compound; system; method; remark; result
α-cristobalite SiO2(101) with a single-silanol density of 4.9 nm⁻²; "reaction O-GaMe2* + glycol → O-GaMe(OCH2CH2OH)* + CH4 (co-reactant's ligand exchange; following O-H* + GaMe3 → O-GaMe2* + CH4; the grafted Ga is bonded to one O and one OH of the surface), 1.63 nm² cell"; HSE06-D3(BJ)//r2SCAN+rVV10 with a ωB97M-V cluster correction; "not checked against measurements; includes a rearrangement of the surface"; reactant adsorption energy (negative if bound) -1.20 eV
otherwise clean GaN(10-10) surface with a lone Mg atom in the nearest same-kind top site that isn't bonded to the site; reaction H* + H* → H2(g) (recombinative desorption) at two bonded surface atoms (Ga-H and N-H), 1.32 nm² cell; r2SCAN+rVV10; -; "zero-point vibrational energy correction to the barrier height -0.16 eV; ZPE correction to the reaction energy, with separated products as the final state -0.23 eV"
amorphous phase of GeSe; reaction Ge-Se + HF → Ge-F + H-Se of one molecule with one Ge-Se bond, at one 2.4 Å bond picked for a low product, with the attacked Ge bonded to 4 Se, and the leaving Se to 2 Ge at an angle of 94° to the bond, with the molecule beside it, before it reacts; r2SCAN+rVV10; a learned potential made the glass; "Bader charge on the attacked Ge atom 0.98 e; Bader charge of the leaving selenium -0.45 e; net atomic charge of the molecule's F from Bader analysis -0.82 e; Bader charge of the transferred hydrogen 0.69 e"
Ge(111):H (1 H per top Ge); etch step (*Ge)GeF3 → *GeF + GeF2(g) (GeF2 leaving), 1.25 nm² cell; transition-state theory on r2SCAN+rVV10; "this method missed its lab check on barriers; the products lie above the transition state"; "log10 of the first-order rate constant (s⁻¹) for crossing the reaction barrier at 25 °C -5.4; log10 of the first-order rate constant (s⁻¹) for crossing the reaction barrier at 250 °C 2.5; log10 of the first-order rate constant (s⁻¹) for crossing the reaction barrier at 600 °C 6.7"
amorphous In-Ga oxide (In:Ga = 1:2); "O atom (bonded to 1 In and 2 Ga; 2.62 Å from the defect) at interstitial H (charge +1; as a hydroxyl; nearest metals Ga at 2.3 Å, In at 2.7 Å, Ga at 3.1 Å, In at 3.3 Å and Ga at 3.3 Å)"; r2SCAN meta-GGA; "not checked against measurements; a learned potential made the glass; without the cell's charged background, about 0.2 eV higher per unit of positive charge; with the core hole its sign may differ"; "initial-state O 1s core-level binding energy shift relative to the O average in the defect-free film 0.07 eV; ΔE_B(O 1s, initial state) with respect to the same site in the defect-free cell 0.01 eV"
a-In–Ga–Zn–O with cation ratio In:Ga:Zn = 2:1:2; "O atom (bonded to 1 In and 2 Ga; 3.85 Å from the defect) at interstitial H (charge +1; as a hydroxyl; nearest metals Zn at 2.4 Å, In at 2.7 Å, In at 2.7 Å, In at 2.8 Å and Zn at 2.9 Å)"; r2SCAN meta-GGA; "such values missed their lab check; a learned potential made the glass; the sign means little, as η is near 1"; "nuclear quadrupole coupling constant C_Q of ¹⁷O 4.23 MHz; η (EFG) 0.94"
a-In–Ga–Zn–O with cation ratio In:Ga:Zn = 2:1:3; "O atom (bonded to 3 In, 1 Ga and 1 Zn; to 2 In and 1 Ga without the defect; 3.88 Å from the defect) at an O vacancy (charge +2; the missing O was bonded to 3 In and 1 Zn; nearest metals In at 2.1 Å, In at 2.4 Å, In at 2.7 Å, Zn at 2.8 Å and Zn at 3.4 Å)"; HSE06 on r2SCAN geometries; "such values missed their lab check; a learned potential made the glass; includes a lasting rearrangement of the glass"; nuclear quadrupole coupling constant C_Q of ¹⁷O -2.04 MHz
the aqueous cleavage of the Si-N bond of Si(NHSiH3)2(OH)-NHSiH3 (a cluster model of silicon nitride) by H3PO4 with H3O⁺; 3 further explicit waters, etchant at 1 mol/L, its parts already together, associative path; B3LYP-D4/C-PCM; "this method missed its lab check; ωB97M-V's Si-N barriers are far below those from measured etch rates"; Gibbs energy change at 25 °C on going from the structure at the foot of the ωB97M-V barrier to the one at its top 44.5 kJ/mol
a shorted capacitor of wurtzite Al0.67Sc0.33N (0001) between Pt(111) electrodes; 8 cation planes thick, ordered alloy with zigzag chains of the rarer cation, fcc Pt strained to fit the film, abrupt single-domain model, with 1 N removed and 1 O added for each outermost cation at its top interface, polarized toward the top interface; LDA on r2SCAN+rVV10 geometries; "not checked against measurements; includes any change in the interface's reconstruction"; ΔE relative to the stoichiometric interface, N2 and O2 references at 0 K, uncorrected -3.12 eV per N replaced
amorphous indium tin oxide (In:Sn = 5:1 in atomic ratio) with interstitial hydrogen; mean over O sites bonded to 4 In; r2SCAN meta-GGA; "a learned potential made the glass; not checked against measurements"; energy relative to the mean O site, charge state +1 0.03 eV
elementary step Al(CH3)3Cl* + * → Al(CH3)3* + Cl* on Ru(0001); -; harmonic transition-state theory on rev-vdW-DF2; "this method missed its lab check on barriers; only an estimate, as no saddle converged"; log10 k_b (s⁻¹ per site, unit coverages) at 300 °C 12.5
the aqueous cleavage of the Si-Ge bond of SiF3-Ge(SiH3)3 (a cluster model of SiGe) by HF2⁻; 3 further explicit waters, etchant at 1 mol/L, associative path; ωB97M-V/C-PCM//B3LYP-D4; this method missed its lab check; "free-energy difference at 25 °C (first intermediate, an adduct, minus separated reactants) -13.9 kJ/mol; G(TS2) − G(separated reactants) for the Si–F bond-forming and H-transfer step at 25 °C 4.4 kJ/mol; free energy of intermediate 2 (an adduct) with respect to the isolated reactants at 25 °C -8.1 kJ/mol; ΔG(separated reactants → Si-Ge cleavage TS3) at 25 °C 8.2 kJ/mol; G_rel of intermediate 3 (bond cleaved, new substituent on the central atom, 25 °C, zero at isolated reactants) -16.4 kJ/mol; ΔG‡ of TS4 (H transfer) measured from the separated reactants at 25 °C -16.1 kJ/mol"
amorphous GaZnO_x (Ga/Zn = 5/1); "O atom (bonded to 3 Ga; 2.50 Å from the defect) (the higher in shift of 2 such) at an O vacancy holding two H (charge +2; as one H on metal and a hydroxyl; the missing O was bonded to 3 Ga; nearest metals Ga at 1.8 Å, Ga at 2.0 Å, Ga at 2.2 Å, Ga at 3.1 Å and Zn at 3.6 Å)"; r2SCAN meta-GGA; "not checked against measurements; a learned potential made the glass; without the cell's charged background, about 0.2 eV higher per unit of positive charge; with the core hole its sign may differ"; "initial-state O 1s core-level binding energy shift relative to the O average in the defect-free film 0.18 eV; ΔE_B(O 1s, initial state) with respect to the same site in the defect-free cell 0.25 eV"
monoclinic hafnium oxide; Si_{Hf}-W_{Hf} pair, net spin 1 μB at charge +3 and 0 μB at charge +2; r2SCAN meta-GGA; "the same atoms are lower as another defect; one charge would lose its carrier to a band"; "configuration-coordinate difference ΔQ between the q = +3 and q = +2 equilibrium geometries 2.97 amu^½ Å; maximum atomic displacement between charge states +3 and +2 0.21 Å"
an extra Rh atom in amorphous Al2SiO5; charge +1, Fermi level at mid-gap, mean over cells' lowest sites; PBEsol on r2SCAN geometries; "not checked against measurements; a learned potential made the glass; this method may prefer other sites"; "solution energy with bulk rhodium as the reference state 3.29 eV; incorporation energy relative to an isolated Rh atom -3.39 eV"
bare amorphous InGaZnO4; one impact of a neutral 5 eV H atom, incident along the normal, aimed at a point 0.1 Å from the highest In atom, on a line that passes 1.69 Å from O at the top and 0.10 Å from In 1.2 Å below the top, slab at 0 K, depths below the host's highest atom, negative above it; r2SCAN molecular dynamics; "one trajectory, not a mean; a learned potential made the glass"; "projectile kinetic energy at 0.3 fs 5.04 eV; projectile kinetic energy at 2.3 fs 5.08 eV; projectile kinetic energy at 4.3 fs 5.12 eV; projectile kinetic energy at 6.4 fs 4.43 eV; projectile kinetic energy at 8.6 fs 0.04 eV; projectile kinetic energy at 10.2 fs 3.16 eV"